Computed values

Task: estimate the DFT (r2SCAN) result for neutral V_Al (site 2 of 6) in Ti₄NiAgAl₆ [Imm2, no. 44] (24-atom cell).
Answer: average outward relaxation of the first-neighbor shell around the defect -0.001 angstrom and largest displacement of a host atom 0.065 angstrom

Task: estimate the rVV10 result for Zn_Al in V₂Ir₃Al [P4/mmm, no. 123] (1 in 4) (remark: doubtful: it includes the strain energy of another functional's geometry).
Answer: substitution energy E_sub 1.30 eV

Task: estimate the PET-OMAD-S (machine-learned potential) result for a neutral Sn vacancy (site 3 of 3) in Sn3Si4Ge7 [Imm2] (28-atom cell, from the pure elements).
Answer: defect formation enthalpy ΔH_f 2.44 eV

Task: estimate the MN15 result for neutral In_K (site 1 of 2) in K₂InBiCl₆ [R3, no. 146] (30-atom cell).
Answer: calculated width of the largest electronic gap close to E_F 4.483 eV and calculated gap between the highest occupied and lowest unoccupied levels 4.483 eV

Task: estimate the DFT (PBEsol) result for Cd₆ZnHg₃Se₂Te₈ [Pm, no. 6].
Answer: Hg–neighbour distance averaged over the 4 closest atoms 2.804 angstrom and Zn–neighbour distance averaged over the 4 closest atoms 2.660 angstrom

Task: estimate the r2SCAN50 result for neutral V_Ta in Ca₂MnTaO₆ [P2₁/m, no. 11] (40-atom cell).
Answer: calculated gap between the highest occupied and lowest unoccupied levels 3.862 eV, net spin magnetic moment per cell 11 μ_B and largest local magnetic moment (spin contribution) 3.333 μ_B

Task: estimate the hybrid DFT (HSE06) result for Ru2Co [P-6m2].
Answer: calculated band-gap energy 0.00 eV

Task: estimate the hybrid DFT (HSE06) result for Sn_Si in orthorhombic MgSiN₂ (1 in 8) (remark: doubtful: it includes the strain energy of another functional's geometry).
Answer: substitution energy E_sub 4.28 eV

Task: estimate the hybrid DFT (HSE06) result for Ba₃CaTeSe₃ [Amm2, no. 38].
Answer: E_f -2.16 eV per atom

Q: What does DFT (r2SCAN) give for a MgAg₈Sn₂(110) slab [C2/m, no. 12] (7.9 Å film)?
A: The E_surf is 0.95 J m⁻².

Q: What does DFT (PBEsol) give for a HfZr₂MoC₄(010) slab [C2/m, no. 12] (4.8 Å film)?
A: The average nearest-neighbor distance is 2.144 angstrom, the slab thickness between the outermost nuclei is 3.328 angstrom and the shortest nearest-neighbor distance is 2.010 angstrom.

Task: estimate the DFT (PBEsol) result for the (010) surface of Ti2ZnGe3 [Amm2] (3.7 Å film).
Answer: calculated band-gap energy 0.00 eV